We ran r2SCAN on the (110) facet of chalcopyrite copper gallium selenide (slab thickness = 9.9 Å) and found that its CBM depth below vacuum is 4.0 eV. Experimentally, CuGaSe2 (I-42d) has an electron affinity of 4 eV.
When B1 cadmium(II) oxide is calculated with PBEsol, the longitudinal acoustic velocity (polycrystalline average) is 5.086 km/s, the polycrystalline transverse sound velocity is 2.448 km/s and the θD^el is 348.2 K. As measured, it has a Debye temperature of 255 K (NaCl type, 298 K, diffraction, X-ray Debye-Waller factors).
When AgTe₂Se [I4/mmm] is calculated with r2SCAN (remark: doubtful: it includes the strain energy of another functional's geometry), the AgTe₃–AgSe₃ mixing energy (Im3̄m endmembers as reference) is -31.44 meV/atom.
When carbon replacing arsenic (CAs) (site 3 of 3) in Ga₄Al₃As₆Sb [I4̄m2] (16.7% C-doped) is calculated with r2SCAN, the calculated maximum gap around the Fermi energy is 0.768 eV and the calculated highest occupied to lowest unoccupied eigenvalue gap is 0.000 eV.
When the (001) surface of GeSiO4 [P21] (14.0 Å film) is calculated with RPBE, the ionization energy is 7.9 eV.
We ran PBE on a neutral aluminum-site vacancy (VAl) (site 1 of 2) in InGaAl₂N₄ [I4̄] (32-atom simulation cell) and found that its net μ_spin per cell is 3 μB and its maximum spin magnetic moment on a single atom is 0.450 μB.
We ran HSEsol on the (010) surface of InSe [Pnnm] (16.7 Å film) and found that its calculated VBM–CBM gap is 0.0 eV. When bulk InSe (γ) is measured, the band gap is 1.25 eV (direct, bulk).
We ran PET-MAD-S 1.6 (machine-learned potential) on Ti₂MoWGe₄Si₄ [C2] and found that its G_VRH is 117.0 GPa, its Hill Young's modulus EH is 280.3 GPa, its max. Γ phonon freq. (computed cell) is 379.2 cm^-1, its TiMoGe₂Si₂–TiWGe₂Si₂ mixing energy (C2 endmembers as reference) is -0.831 meV/atom, its isotropic Poisson ratio (VRH) is 0.198 and its longitudinal acoustic velocity (polycrystalline average) is 6.440 km/s.
When GaInAsBi [R3m] is calculated with WC (remark: doubtful: it includes the strain energy of another functional's geometry), the formation enthalpy is -0.1 eV atom⁻¹.
We ran GFN1-xTB (tight binding) on Al5P2As3 [Cm] and found that its volume per atom is 21 A^3/atom.
We ran EAM (force field) on PdNiAu₂ [P4/mmm] (remark: without LO-TO splitting) and found that its highest-frequency Γ mode without LO–TO splitting is 199 cm^-1.
When a 2D form of LiOH (lithium hydroxide) [P4/nmm] (1L nanosheet) is calculated with r²SCAN+D3(BJ), the formation enthalpy is -1.6 eV atom⁻¹.
We ran MACE-MPA-0 (machine-learned potential) on NaH₃SeO₅ [Cc] and found that its θD^el is 306.1 K.
When the (11-20) surface of SrAlGe [P-6m2] (6.4 Å film) is calculated with r²SCAN+SOC (remark: doubtful), the WF is 3.5 eV.
We ran MACE-MPA-0 (machine-learned potential) on ordered Hf₀.₅Ti₀.₅Ge [Pmma] (remark: doubtful) and found that its G_VRH is 29.30 GPa, its Hill Young's modulus EH is 81.70 GPa and its isotropic Poisson ratio (VRH) is 0.394.
We ran LDA on Se (selenium) [C2] and found that its unit-cell parameter a is 6.798 Å, its lattice parameter b is 3.927 Å, its unit cell dimension c is 5.126 Å, its mass density is 5.750 g/cc, its average distance from each atom to its closest neighbor is 2.446 Å and its mean interatomic distance between selenium and its 2 nearest neighbouring atoms is 2.447 Å. In experiments on Se (granular), the density is 4.8 g/cm³.
We ran revPBE on In4SbAs3 [P-43m] and found that its formation enthalpy is -0.2 eV atom⁻¹.
We ran MACE-MPA-0 (machine-learned potential) on the (110) facet of D1a MoNi₄ (slab thickness = 8.1 Å) and found that its surface formation energy is 2.8 J m⁻².
We ran LDA on the (112̄0) facet of InAlPSb [R3m] (slab thickness = 6.3 Å) and found that its CBM depth below vacuum is 5.1 eV.
We ran PBE on AlB₂P₃ [P3m1] and found that its unit-cell parameter a is 3.418 Å, its unit cell dimension c is 8.652 Å, its mass density is 2.684 g/cc, its average distance from each atom to its closest neighbor is 2.036 Å and its min. internuclear distance is 1.974 Å.
We ran PET-MAD-S 1.6 (machine-learned potential) on the (112̄0) facet of ScTaC₂ [R3̄m] (slab thickness = 9.5 Å) and found that its surface formation energy is 3.3 J m⁻².
When a neutral phosphorus antisite on the arsenic site (PAs) (next to 4 In) in In₅AlP₄As₂ [P3m1] (36-atom simulation cell) is calculated with HSE06@PBE, the calculated maximum gap around the Fermi energy is 1.244 eV and the calculated highest occupied to lowest unoccupied eigenvalue gap is 1.244 eV.
When zinc replacing indium (ZnIn) in ordered In₀.₂₅Ga₀.₇₅Te [P3m1] (1 out of 4) is calculated with rev-vdW-DF2 (remark: doubtful: it includes the strain energy of another functional's geometry), the substitutional energy is 0.3 eV.
When GeBiSbTe₄ [R3m] is calculated with GLLB-SC, the CBM effective mass is 0.14 m₀.